DFT results

r²SCAN-D4/SMD//B3LYP-D4 run on the aqueous cleavage of the Ge-O bond of Ge(OH)3-OGeH3 (a cluster model of GeO2) by HF, 3 further explicit waters, etchant at 1 mol/L, associative path (remark: this method missed its lab check; in ωB97M-V/SMD it lies below a neighboring minimum, so is no barrier from that side) finished: Gibbs energy of the second transition state relative to the separated reactants (H transfer, 25 °C) = 2.8 kJ/mol
DFT-r2SCAN run on silicon-I, vacancy-Cl pair (V_Si–Cl_i), overall spin moment 0 μB when the defect charge is +1, 1 μB when it is 0 (remark: may be a broken-symmetry spin state; such values missed their lab check) finished: emission width at 0 K (hole capture at charge 0) = 0.07 eV
PBE0-D3(BJ) run on gas-phase reaction CH3NCNCH3 → CH3NCN + CH3 finished: reaction enthalpy at 298 K = 292.8 kJ/mol, reaction entropy at 298 K and 1 bar = 157 J/(mol K)
transition-state theory on HSE06-D3(BJ)//r²SCAN+rVV10 run on amorphous SiO2 surface bearing 4.1 OH groups per nm², reaction [C4H9O3P]H* + Hf(OtBu)4 → [C4H9O3P]Hf(OtBu)3* + tBuOH (Hf(OtBu)4 = tetrakis(tert-butoxo)hafnium) at a full inhibitor layer of butylphosphonic acid (bound by BuPO3H2 + OH* → PC4H10O3* + H2O; 3.4 per nm²), less one molecule per cell,, 1.45 nm² slab cell, gas phase at 10 Pa (remark: not checked against measurements; a chelated product may be lower; an upper limit; one patch of a glass that a learned potential made; the slab has a lower form; with estimated vibrations) finished: log10 of the net rate per site in s⁻¹, ignoring competing reactions (150 °C) = 4.1, log10 of the net rate per site in s⁻¹, ignoring competing reactions (250 °C) = 4.0, log10 of the net rate per site in s⁻¹, ignoring competing reactions (350 °C) = 4.0
r²SCAN+rVV10//rev-vdW-DF2 run on reaction BN(C(CH3)(NCH(CH3)2))(CH(CH3)2)* → iPr-amd* + B* on Cu(111), iPr-amd: N,N'-diisopropylacetamidinate (remark: not checked against measurements) finished: reaction energy (each species adsorbed separately) = 1.85 eV
r²SCAN molecular dynamics run on rearranged form of bare β-Si3N4(0001), recoil ejection of N from the surface, kick 50° from the outward normal at a random open azimuth to the N atom, which has 2 N-Si bonds to the surface and is outermost, 1.50 nm² cell at 0 K (remark: not checked against measurements; from the kinematics of one elastic head-on hit from behind, so not a sputtering threshold) finished: minimum He ion energy to give the threshold recoil = 15.0 eV, minimum Ne ion energy to give the threshold recoil = 10.7 eV, minimum Ar ion energy to give the threshold recoil = 13.5 eV, minimum Kr ion energy to give the threshold recoil = 21.2 eV, minimum Xe ion energy to give the threshold recoil = 29.8 eV, minimum electron energy to give the threshold recoil = 62.5 keV
detailed balance with unit sticking on r²SCAN+rVV10//rev-vdW-DF2 run on AlCl2F on the Al-terminated (110) surface of Al3Ta (remark: the same calculation in rev-vdW-DF2 missed its lab check on binding energies) finished: log10 of the desorption rate constant in s⁻¹ (200 °C) = -9.6, log10 of the desorption rate constant in s⁻¹ (300 °C) = -5.0, log10 of the desorption rate constant in s⁻¹ (400 °C) = -1.8
r²SCAN ΔSCF on r²SCAN+rVV10 geometries run on Ru(0001) with a quarter monolayer of atomic oxygen adsorbed at hcp hollows in a (2×2) arrangement, C atom (bonded to 3 H and Si; one of 3 alike) of intact adsorbed SiMe3Cl, coverage = 0.99/nm2 (remark: its lab check passed, but had no case like this; at best metastable, as a reacted form is lower; the hole is probably overscreened in this small cell) finished: core-level C 1s binding energy (from the Fermi level, calibrated to one measured line) = 284.39 eV
DFT-PBEsol run on monoclinic (P21/c) Hf0.5Zr0.5O2 with Si on 9.38% of the cation sites, stress-free, one quasi-random Zr15Hf14Si3O64 cell (remark: not checked against measurements; the monoclinic phase is strongly distorted) finished: shortest edge of the pseudocubic cell = 5.082 Å, middle edge of the pseudocubic cell = 5.090 Å, longest edge of the pseudocubic cell = 5.340 Å
HSE06 on r²SCAN geometries run on amorphous indium zinc oxide with an atomic In:Zn ratio of 1:3, Zn atom (bonded to 4 O; to 5 O without the defect; 2.49 Å from the defect) at an O vacancy (charge +2; the missing O was bonded to 2 In and 2 Zn; nearest metals In at 2.2 Å, Zn at 2.5 Å, Zn at 2.5 Å, In at 2.7 Å and In at 3.2 Å) (remark: such values missed their lab check; a learned potential made the glass) finished: quadrupole coupling C_Q of ⁶⁷Zn = 57.2 MHz
DFT-r2SCAN run on GaAs (F-43m) with Mg on 3.7% of the Ga sites (8.1×10²⁰ cm⁻³), periodic array of neutral dopants, at the undoped r2SCAN lattice finished: mean linear lattice strain if the cell were freed = 0.183 %, linear lattice strain per dopant density = 2.25 Å³
r²SCAN + spin-orbit coupling + Boltzmann transport with a constant mean free path run on Lu3Os [Pnma], r2SCAN structure, axes c < a < b (remark: the same calculation in r2SCAN missed its lab check) finished: apparent carrier density from the size of the mean Hall coefficient at 295 K = 0.704 ×10²² cm⁻³, Hall mobility at 295 K per nm of mean free path = 2.25 cm²/(V s)
harmonic transition-state theory on r²SCAN+rVV10//rev-vdW-DF2 run on Ta(CH3)(ads) + H(ads) → Ta(ads) + CH4(ads) on Si-terminated TaSi2(10-12) (remark: the same calculation in rev-vdW-DF2 missed its lab check on barriers; the saddle is only one stage's, and another may be higher; DFT didn't follow the whole path) finished: log10 of the forward rate constant in s⁻¹ (200 °C, per site at unit coverages) = 1.4, log10 of the forward rate constant in s⁻¹ (300 °C, per site at unit coverages) = 3.4, log10 of the forward rate constant in s⁻¹ (400 °C, per site at unit coverages) = 4.8, log10 of the backward rate constant in s⁻¹ (300 °C, per site at unit coverages) = 10.0
ωB97M-V/SMD//B3LYP-D4 run on aqueous cleavage of the Hf-O bond of HfF3-OSi(OH)3 (a cluster model of a silicate of Hf) by water, hydrolyzed in pure water, 3 more waters included explicitly (remark: this method missed its lab check; no saddle was found, so a constrained structure stands in for it; includes the metal's uptake of water; the metal may hold too few waters; forms with a further bridge, which can be much lower, were left out) finished: Gibbs energy of the transition state relative to the separated reactants (Hf-O breaks, 25 °C) = -22.1 kJ/mol
DFT (LDA) run on wurtzite-structure Al0.75Sc0.25N with 16.7% of its cation sites occupied by Ga, (0001) film, -1% epitaxial strain, one Al28Sc12Ga8N48 SQS supercell, single-domain state (remark: the same calculation in r2SCAN+rVV10 missed its lab check) finished: piezoelectric constant d33,f of a clamped film (along its normal) = 6.88 pm/V
r²SCAN-D4//ωB97X-D3(BJ) run on gas-phase dissociative electron attachment e⁻ + Bi(OMe) → Bi⁻ + OCH3 (remark: not checked against measurements) finished: thermochemical threshold energy at 0 K = 0.97 eV